Simulation summary

At the r2SCAN meta-GGA level, CoNi3Cu (R3m) shows a plasma frequency ω$_{p}$ of 6.78 eV, a root-mean-square Fermi velocity of 4.61 ×10⁵ m/s, a ρ$_{0λ}$ product of 6.10 ×10⁻¹⁶ Ω m², a lowest plasma frequency ω$_{p}$ of 5.79 eV, a max. plasma freq. of 7.22 eV and an electrical resistivity times electron mean free path (ρ·λ) for transport along the best axis of 5.03 ×10⁻¹⁶ Ω m².
According to r2SCAN meta-GGA, Cu$_{3}$Au$_{3}$Zn (P6$_{3}$/m) has a plasma frequency ω$_{p}$ of 6.99 eV, a root-mean-square Fermi velocity of 10.1 ×10⁵ m/s, a ρ$_{0λ}$ product of 10.6 ×10⁻¹⁶ Ω m², a lowest plasma frequency ω$_{p}$ of 6.47 eV, a max. plasma freq. of 7.91 eV and an electrical resistivity times electron mean free path (ρ·λ) for transport along the best axis of 8.54 ×10⁻¹⁶ Ω m².
At the r2SCAN meta-GGA level, ScNiRh$_{4}$Ga$_{2}$ (P4/mmm) shows a plasma frequency ω$_{p}$ of 1.23 eV, a root-mean-square Fermi velocity of 1.98 ×10⁵ m/s, a ρ$_{0λ}$ product of 73.7 ×10⁻¹⁶ Ω m², a lowest plasma frequency ω$_{p}$ of 1.14 eV, a max. plasma freq. of 1.39 eV and an electrical resistivity times electron mean free path (ρ·λ) for transport along the best axis of 58.8 ×10⁻¹⁶ Ω m².
According to r2SCAN meta-GGA, Ta$_{5}$Nb$_{5}$Si$_{6}$ (Cm) has a plasma frequency ω$_{p}$ of 2.62 eV, a root-mean-square Fermi velocity of 2.95 ×10⁵ m/s, a ρ$_{0λ}$ product of 23.7 ×10⁻¹⁶ Ω m², a lowest plasma frequency ω$_{p}$ of 2.55 eV, a max. plasma freq. of 2.70 eV and an electrical resistivity times electron mean free path (ρ·λ) for transport along the best axis of 21.0 ×10⁻¹⁶ Ω m².
At the r2SCAN meta-GGA level, MoCrRh$_{2}$ (I4/mmm) shows a plasma frequency ω$_{p}$ of 5.01 eV, a root-mean-square Fermi velocity of 3.87 ×10⁵ m/s, a ρ$_{0λ}$ product of 8.93 ×10⁻¹⁶ Ω m², a lowest plasma frequency ω$_{p}$ of 4.39 eV, a max. plasma freq. of 5.30 eV and an electrical resistivity times electron mean free path (ρ·λ) for transport along the best axis of 8.02 ×10⁻¹⁶ Ω m².
At the r2SCAN meta-GGA level, magnesium (Mg) (Im-3m) shows a plasma frequency ω$_{p}$ of 8.24 eV, a root-mean-square Fermi velocity of 12.3 ×10⁵ m/s and a ρ$_{0λ}$ product of 9.22 ×10⁻¹⁶ Ω m².
At the r2SCAN meta-GGA level, scandium monogermanide (ScGe) (Immm) shows a plasma frequency ω$_{p}$ of 3.05 eV, a root-mean-square Fermi velocity of 3.59 ×10⁵ m/s, a ρ$_{0λ}$ product of 19.9 ×10⁻¹⁶ Ω m², a lowest plasma frequency ω$_{p}$ of 2.15 eV, a max. plasma freq. of 3.77 eV and an electrical resistivity times electron mean free path (ρ·λ) for transport along the best axis of 13.2 ×10⁻¹⁶ Ω m².
According to r2SCAN meta-GGA, Ca2NbIr4Ge3 (P-4m2) has a plasma frequency ω$_{p}$ of 2.69 eV, a root-mean-square Fermi velocity of 2.64 ×10⁵ m/s, a ρ$_{0λ}$ product of 21.8 ×10⁻¹⁶ Ω m², a lowest plasma frequency ω$_{p}$ of 1.40 eV, a max. plasma freq. of 3.14 eV and an electrical resistivity times electron mean free path (ρ·λ) for transport along the best axis of 16.0 ×10⁻¹⁶ Ω m².
According to r2SCAN meta-GGA, VMoB$_{4}$ (Immm) has a plasma frequency ω$_{p}$ of 5.55 eV, a root-mean-square Fermi velocity of 4.87 ×10⁵ m/s, a ρ$_{0λ}$ product of 8.37 ×10⁻¹⁶ Ω m², a lowest plasma frequency ω$_{p}$ of 5.32 eV, a max. plasma freq. of 5.72 eV and an electrical resistivity times electron mean free path (ρ·λ) for transport along the best axis of 7.45 ×10⁻¹⁶ Ω m².
According to r2SCAN meta-GGA, La$_{4}$AlSnO (Cmcm) has a plasma frequency ω$_{p}$ of 2.02 eV, a root-mean-square Fermi velocity of 2.54 ×10⁵ m/s, a ρ$_{0λ}$ product of 33.0 ×10⁻¹⁶ Ω m², a lowest plasma frequency ω$_{p}$ of 1.93 eV, a max. plasma freq. of 2.16 eV and an electrical resistivity times electron mean free path (ρ·λ) for transport along the best axis of 28.1 ×10⁻¹⁶ Ω m².
According to r2SCAN meta-GGA, Ti$_{8}$Ir$_{2}$Ga (C2/m) has a plasma frequency ω$_{p}$ of 1.51 eV, a root-mean-square Fermi velocity of 1.42 ×10⁵ m/s, a ρ$_{0λ}$ product of 33.9 ×10⁻¹⁶ Ω m², a lowest plasma frequency ω$_{p}$ of 1.23 eV, a max. plasma freq. of 1.76 eV and an electrical resistivity times electron mean free path (ρ·λ) for transport along the best axis of 26.1 ×10⁻¹⁶ Ω m².
At the r2SCAN meta-GGA level, CaNb$_{2}$Rh$_{3}$ (P4/mmm) shows a plasma frequency ω$_{p}$ of 3.37 eV, a root-mean-square Fermi velocity of 2.69 ×10⁵ m/s, a ρ$_{0λ}$ product of 13.3 ×10⁻¹⁶ Ω m², a lowest plasma frequency ω$_{p}$ of 1.75 eV, a max. plasma freq. of 3.94 eV and an electrical resistivity times electron mean free path (ρ·λ) for transport along the best axis of 10.1 ×10⁻¹⁶ Ω m².
At the r2SCAN meta-GGA level, LaY2Al (Amm2) shows a plasma frequency ω$_{p}$ of 2.71 eV, a root-mean-square Fermi velocity of 2.76 ×10⁵ m/s, a ρ$_{0λ}$ product of 19.9 ×10⁻¹⁶ Ω m², a lowest plasma frequency ω$_{p}$ of 2.38 eV, a max. plasma freq. of 2.98 eV and an electrical resistivity times electron mean free path (ρ·λ) for transport along the best axis of 18.0 ×10⁻¹⁶ Ω m².
According to r2SCAN meta-GGA, CaSc$_{2}$Ru (P4/mmm) has a plasma frequency ω$_{p}$ of 3.28 eV, a root-mean-square Fermi velocity of 4.43 ×10⁵ m/s, a ρ$_{0λ}$ product of 21.5 ×10⁻¹⁶ Ω m², a lowest plasma frequency ω$_{p}$ of 2.79 eV, a max. plasma freq. of 4.08 eV and an electrical resistivity times electron mean free path (ρ·λ) for transport along the best axis of 15.1 ×10⁻¹⁶ Ω m².
According to r2SCAN meta-GGA, W$_{2}$Ni$_{8}$Pt (C2/m) has a plasma frequency ω$_{p}$ of 2.09 eV, a root-mean-square Fermi velocity of 1.64 ×10⁵ m/s, a ρ$_{0λ}$ product of 20.8 ×10⁻¹⁶ Ω m², a lowest plasma frequency ω$_{p}$ of 1.73 eV, a max. plasma freq. of 2.42 eV and an electrical resistivity times electron mean free path (ρ·λ) for transport along the best axis of 15.2 ×10⁻¹⁶ Ω m².
At the r2SCAN meta-GGA level, Au$_{4}$In$_{2}$Si (P2$_{1}$/m) shows a plasma frequency ω$_{p}$ of 4.77 eV, a root-mean-square Fermi velocity of 7.59 ×10⁵ m/s, a ρ$_{0λ}$ product of 17.5 ×10⁻¹⁶ Ω m², a lowest plasma frequency ω$_{p}$ of 4.64 eV, a max. plasma freq. of 4.94 eV and an electrical resistivity times electron mean free path (ρ·λ) for transport along the best axis of 16.3 ×10⁻¹⁶ Ω m².
At the r2SCAN meta-GGA level, NbRh$_{3}$Sn$_{2}$ (Imma) shows a plasma frequency ω$_{p}$ of 3.07 eV, a root-mean-square Fermi velocity of 4.01 ×10⁵ m/s, a ρ$_{0λ}$ product of 22.3 ×10⁻¹⁶ Ω m², a lowest plasma frequency ω$_{p}$ of 1.79 eV, a max. plasma freq. of 3.80 eV and an electrical resistivity times electron mean free path (ρ·λ) for transport along the best axis of 16.5 ×10⁻¹⁶ Ω m².
According to r2SCAN meta-GGA, LaScNi$_{4}$ (F-43m) has a plasma frequency ω$_{p}$ of 2.63 eV, a root-mean-square Fermi velocity of 3.31 ×10⁵ m/s and a ρ$_{0λ}$ product of 25.3 ×10⁻¹⁶ Ω m².
According to r2SCAN meta-GGA, HfTa$_{2}$Si$_{2}$ (P4/mbm) has a plasma frequency ω$_{p}$ of 2.87 eV, a root-mean-square Fermi velocity of 4.85 ×10⁵ m/s, a ρ$_{0λ}$ product of 30.6 ×10⁻¹⁶ Ω m², a lowest plasma frequency ω$_{p}$ of 2.69 eV, a max. plasma freq. of 3.20 eV and an electrical resistivity times electron mean free path (ρ·λ) for transport along the best axis of 24.8 ×10⁻¹⁶ Ω m².
According to r2SCAN meta-GGA, Y$_{3}$Mg$_{2}$Ni$_{2}$ (Cmmm) has a plasma frequency ω$_{p}$ of 2.89 eV, a root-mean-square Fermi velocity of 3.58 ×10⁵ m/s, a ρ$_{0λ}$ product of 23.7 ×10⁻¹⁶ Ω m², a lowest plasma frequency ω$_{p}$ of 2.28 eV, a max. plasma freq. of 3.25 eV and an electrical resistivity times electron mean free path (ρ·λ) for transport along the best axis of 18.8 ×10⁻¹⁶ Ω m².
According to r2SCAN meta-GGA, Zr$_{4}$AlC$_{2}$ (Cmcm) has a plasma frequency ω$_{p}$ of 3.37 eV, a root-mean-square Fermi velocity of 4.06 ×10⁵ m/s, a ρ$_{0λ}$ product of 18.2 ×10⁻¹⁶ Ω m², a lowest plasma frequency ω$_{p}$ of 2.60 eV, a max. plasma freq. of 4.39 eV and an electrical resistivity times electron mean free path (ρ·λ) for transport along the best axis of 11.3 ×10⁻¹⁶ Ω m².
At the r2SCAN meta-GGA level, Ba$_{2}$Pt$_{7}$In$_{12}$ (P-6) shows a plasma frequency ω$_{p}$ of 3.56 eV, a root-mean-square Fermi velocity of 5.63 ×10⁵ m/s, a ρ$_{0λ}$ product of 23.0 ×10⁻¹⁶ Ω m², a lowest plasma frequency ω$_{p}$ of 2.42 eV, a max. plasma freq. of 5.13 eV and an electrical resistivity times electron mean free path (ρ·λ) for transport along the best axis of 11.7 ×10⁻¹⁶ Ω m².
At the r2SCAN meta-GGA level, ScTi$_{2}$Co$_{2}$ (P4/mbm) shows a plasma frequency ω$_{p}$ of 2.43 eV, a root-mean-square Fermi velocity of 2.01 ×10⁵ m/s, a ρ$_{0λ}$ product of 17.9 ×10⁻¹⁶ Ω m², a lowest plasma frequency ω$_{p}$ of 2.03 eV, a max. plasma freq. of 3.09 eV and an electrical resistivity times electron mean free path (ρ·λ) for transport along the best axis of 11.1 ×10⁻¹⁶ Ω m².
At the r2SCAN meta-GGA level, Hf3PdPt12 (P4/mmm) shows a plasma frequency ω$_{p}$ of 3.56 eV, a root-mean-square Fermi velocity of 3.47 ×10⁵ m/s, a ρ$_{0λ}$ product of 15.9 ×10⁻¹⁶ Ω m², a lowest plasma frequency ω$_{p}$ of 2.06 eV, a max. plasma freq. of 4.10 eV and an electrical resistivity times electron mean free path (ρ·λ) for transport along the best axis of 12.3 ×10⁻¹⁶ Ω m².